DFT results

- Nb₂WAlC₂ (P6₃mc, no. 186), substitutional In on the Al site, substituted fraction x = 1/8: r2SCAN+rVV10 electronic DOS in a window of about ±0.4 eV centered on the Fermi energy 0.377 states/eV per atom
- V12Ga3Sn (Pmmm), neutral V vacancy (site 4 of 5), 32-atom cell, from the pure elements: r2SCAN+SOC defect formation enthalpy ΔH_f 1.9 eV
- SrScPt₂In (I-4m2, no. 119): r2SCAN+SOC electronic DOS in a window of about ±0.4 eV centered on the Fermi energy 0.589 states/eV per atom
- SrMnAsO₆ (P312, no. 149), neutral O vacancy, 27-atom supercell: HSE06 hybrid DFT electronic DOS in a window of about ±0.4 eV centered on the Fermi energy 0.000 states/eV per atom, total spin magnetic moment of the cell 8 Bohr magnetons, max. atomic spin moment m_s 2.719 Bohr magnetons
- AuAg₅ (P4/mmm, no. 123), (110) slab, 6.1-Å-thick slab: AM05 γ_surf 1.3 J/m^2
- WAlGe (I4mm): LDA (VWN) (remark: doubtful: it includes the strain energy of another functional's geometry) ΔH_mix relative to WGe₂ (I4/mmm) and WAl₂ (I4/mmm) -97.69 meV/atom
- Y₅CuTe₄ (I4/m, no. 87), (110) slab, 20.1-Å-thick slab: DFT (PBEsol) (remark: doubtful: the average over energy may be far from the value at the Fermi level itself, and can even change the other way) electronic DOS in a window of about ±0.2 eV centered on the Fermi energy 0.487 states/eV per atom
- Ba₄MgCuGe₄O₁₄ (P-4, no. 81): MACE-MPA-0 (machine-learned potential) transverse sound velocity v_t of the polycrystalline aggregate 2.592 km/s, elastic Debye temperature θ_D 335.7 K